Computed values

Compound, Case, Theory, Remark, Piezoelectric constant d33 [pm/V], Piezoelectric constant d31 [pm/V], Piezoelectric constant d15 [pm/V], "Piezoelectric constant d33,f of a clamped film (along c) [pm/V]"
wurtzite ZnO alloyed with Co at 8.33% of the cation sites, "σ = 0, monodomain, single SQS configuration, Zn44Co4O48", HSE06, the same calculation in r2SCAN+rVV10 missed its lab check, 9.9, -4.8, -10.1, 5.24